First-principles data

Crystal; Symmetry; Case; Functional; Nearest-neighbour distance dNN of Au (neighbour: O), charge +2 [Å]; Distance of the Au atom from the lattice site, charge +2 [Å]; Nearest-neighbour distance dNN of Au (neighbour: O), charge +1 [Å]; Distance of the Au atom from the lattice site, charge +1 [Å]; Nearest-neighbour distance dNN of Au (neighbour: O), charge 0 [Å]; Distance of the Au atom from the lattice site, charge 0 [Å]
ordered Mg0.5Zn0.5O; Pmc2_1; Au_Zn, alloy with ordered site occupancies; DFT-HSE06; 2.01; 0.38; 2.03; 0.44; 2.05; 0.50